DFT results

| crystal | system | functional | remark | mean H–Sc distance (defect H to 2 Sc neighbours) [Å] | total spin magnetic moment [Bohr magnetons] |
|---|---|---|---|---|---|
| bixbyite Sc2O3 | O vacancy complexed with an interstitial H atom, q = 0, point group C1 | r2SCAN | the H fills the vacancy | 2.105 | 1 |